DFT results

Within DFT-PBEsol, cristobalite-type BAsO4 (under biaxial strain of +3% in the (001) plane) is found to have a cell length a of 4.658 Å, a unit-cell parameter c of 6.645 Å, a ρ of 3.449 g/cc, an avg. NN distance rNN of 1.517 Å, a shortest B nearest-neighbour distance of 1.476 Å and a longest B bond length in the first coordination shell of 1.476 Å. Measurements on unstrained BAsO4 (I-4) find a density of 3.64 g/cm³. Measurements on unstrained BAsO4 (tetragonal, I-4) find a = 4.467, c = 6.79 Å.
Ta2Tc3Fe (P63/mmc) was studied in DFT-PBE, where its cell length a equals 5.072 Å and its unit-cell parameter c equals 8.237 Å.
Within DFT-PBE, Ru3NbO8 (Cmmm) (-3% strain applied along the [100] axis) is found to have a cell length a of 6.482 Å, a b-axis lattice constant of 6.682 Å, a unit-cell parameter c of 6.048 Å, a ρ of 6.644 g/cc, an avg. NN distance rNN of 1.968 Å and a shortest Ru nearest-neighbour distance of 1.900 Å.
Within DFT-PBEsol, Hf2Nb2TiC5 (I4mm) (at 8 GPa) is found to have a cell length a of 3.149 Å, a unit-cell parameter c of 22.15 Å, a ρ of 9.839 g/cc, an avg. NN distance rNN of 2.180 Å, a shortest Nb nearest-neighbour distance of 2.115 Å and a longest Nb bond length in the first coordination shell of 2.271 Å.